* PdAgO3 (palladium silver oxide) (space group Cmmm, orthorhombic), neutral palladium on the silver site (8-fold site), calculated in a cell of 30 atoms: HSEsol DOS near E_F (about ±0.4 eV) 0.239 states/eV per atom
* Pd4BiAs3 (palladium bismuth arsenide) (space group Imm2, orthorhombic), (010)-oriented surface, slab thickness = 6.0 Å: PBEsol DOS near E_F (about ±0.2 eV) 0.604 states/eV per atom
* BaIr4Ge6 (barium iridium germanide) (space group I-42m, tetragonal), (001)-oriented surface, slab thickness = 9.0 Å: HSE12 workfunction 4.15 eV
* V4C3 (space group R-3m), (11-20) surface, 5.8 Å film: SevenNet-0 (machine-learned potential) surface energy 3.00 J/m^2
* intermetallic Pd2Cu2Ag3 (space group Cm, monoclinic): PET-OMat-S (machine-learned potential) bulk elastic modulus 121 GPa
* intermetallic V4W5 (space group C2/m, monoclinic): HSE06 (remark: doubtful: it includes the strain energy of another functional's geometry) formation energy -0.10 eV/atom
* (110) intermetallic VNi2Ga surface (space group P4/mmm, tetragonal), slab thickness = 5.6 Å: GAM computed band gap E_g 0.00 eV
* intermetallic CoPtCuAl5, film, in (110) orientation,, ~8 Å thick: r2SCAN (remark: doubtful) workfunction 4.73 eV
* YCuO3 (space group Pbcm), (010) surface, 6.1 Å film: HSE06 ionization energy 6.41 eV
* ScCo2ZnGe2 (scandium cobalt zinc germanide) (space group P-3m1, trigonal), (11-20)-oriented surface, slab thickness = 4.0 Å: r2SCAN surface energy 1.61 J/m^2
* MgAl2O4 (space group I41/amd), H substituting for O, 1 in 16: HSE06 computed largest spacing between adjacent energy levels near the Fermi level 4.701 eV, computed electronic gap between occupied and empty levels 1.610 eV, total spin moment m_s of the cell 1 μB, largest atomic spin magnetic moment 0.107 μB
* cinnabar-type HgSe, mercury-site rhenium, 1 in every 12 substituted: r2SCAN lattice parameter c 10.13 angstrom, mean distance between the dopant and its 2 nearest neighbours 2.484 angstrom, relative variation of the volume per atom -5.136 %
* (110) intermetallic Hf3Mn2Ag surface (space group P4/mmm, tetragonal), slab thickness = 6.6 Å: PBEsol surface energy 2.13 J/m^2
* W3NbSe6Te2 (space group Pm, monoclinic), neutral interstitial lithium, 24-atom cell, chemical potentials of the pure elements: HSE06 (remark: doubtful: it includes the strain energy of another functional's geometry) E_f -1.22 eV
* ordered YHf0.5Zr0.5N2 (space group P2/m, monoclinic), neutral hafnium on the zirconium site, 64-atom cell, chemical potentials of the pure elements: PBEsol E_f -0.02 eV
* Nb2CrMn (space group Fm-3m): r²SCAN+rVV10 (remark: doubtful: it includes the strain energy of another functional's geometry) formation energy 0.11 eV/atom
* CsLiHgTe2 (space group I-4m2), Sb substituting for Hg, 1 in 5: r2SCAN total spin moment m_s of the cell 1 μB, largest atomic spin magnetic moment 0.256 μB
* Al3BN2P2 (space group P-4m2), neutral N vacancy, 64-atom cell: HSE06 computed largest spacing between adjacent energy levels near the Fermi level 0.601 eV, computed electronic gap between occupied and empty levels 0.601 eV, total spin moment m_s of the cell 1 μB
* K2CuCoH6 (space group P-3m1): HSE06 formation energy -0.24 eV/atom
* (100) intermetallic Au3Cu surface (space group I4/mmm, tetragonal), slab thickness = 4.0 Å: HSE12s workfunction 5.01 eV
* (100) CuSrSeF surface (space group P4/nmm, tetragonal), slab thickness = 8.0 Å: r2SCAN electron affinity χ 2.20 eV
* (11-20) intermetallic ScZr2Rh4Zn surface (space group R-3m, rhombohedral), slab thickness = 11.2 Å: HSE06 (remark: doubtful: it includes the strain energy of another functional's geometry) surface energy 1.76 J/m^2
* (10-10) intermetallic Ba2MgAu6Al surface (space group R-3m, rhombohedral), slab thickness = 7.9 Å: HSE06 workfunction 3.69 eV
* Au2Ag3 (space group C2/m): r2SCAN volume per atom 17.4 A^3/atom